When Mg2Al2GeTe3 (space group No. 4) is calculated with a search for surface states (r2SCAN) (remark: may differ on a face or cut of like energy), the theoretical part of the gap that surface states fill is 0.00 eV, the theoretical reach of filled surface states into the gap is 0.00 eV and the theoretical reach of empty surface states into the gap is 0.00 eV.

We ran a search for surface states (r2SCAN+rVV10) on Cu2MgSiSe3S (space group Pmn21) and found that its theoretical part of the gap that surface states fill is 0.00 eV, its theoretical reach of filled surface states into the gap is 0.00 eV and its theoretical reach of empty surface states into the gap is 0.00 eV.

We ran a search for surface states (r2SCAN) on ZnBeS2 (space group No. 8) and found that its theoretical part of the gap that surface states fill is 0.30 eV, its theoretical reach of filled surface states into the gap is 0.00 eV and its theoretical reach of empty surface states into the gap is 0.30 eV.

When BaCu2SiTe4 (space group No. 152) is calculated with a search for surface states (r2SCAN) (remark: may differ on a face or cut of like energy), the theoretical part of the gap that surface states fill is 0.24 eV, the theoretical reach of filled surface states into the gap is 0.00 eV and the theoretical reach of empty surface states into the gap is 0.24 eV.

We ran a search for surface states (r2SCAN) on Be4ZrN4 (space group No. 15) and found that its theoretical part of the gap that surface states fill is 0.00 eV, its theoretical reach of filled surface states into the gap is 0.00 eV and its theoretical reach of empty surface states into the gap is 0.00 eV.

When BeSi4O9 (space group C2) is calculated with a search for surface states (r2SCAN) (remark: may differ on a face or cut of like energy), the theoretical part of the gap that surface states fill is 0.61 eV, the theoretical reach of filled surface states into the gap is 0.25 eV and the theoretical reach of empty surface states into the gap is 0.36 eV.

When ZnAl2SiN4 (space group No. 7) is calculated with a search for surface states (r2SCAN), the theoretical part of the gap that surface states fill is 1.35 eV, the theoretical reach of filled surface states into the gap is 0.50 eV and the theoretical reach of empty surface states into the gap is 0.84 eV.

When ordered AgSn0.25Ge0.75PH3I3 (space group No. 1) is calculated with a search for surface states (r2SCAN), the theoretical part of the gap that surface states fill is 0.00 eV, the theoretical reach of filled surface states into the gap is 0.00 eV and the theoretical reach of empty surface states into the gap is 0.00 eV.

When BeHfN2 (space group No. 156) is calculated with a search for surface states (r2SCAN), the theoretical part of the gap that surface states fill is 0.13 eV, the theoretical reach of filled surface states into the gap is 0.00 eV and the theoretical reach of empty surface states into the gap is 0.13 eV.

We ran a search for surface states (r2SCAN) on Al4Ge3O12 (space group C2/m) and found that its theoretical part of the gap that surface states fill is 0.99 eV, its theoretical reach of filled surface states into the gap is 0.64 eV and its theoretical reach of empty surface states into the gap is 0.36 eV.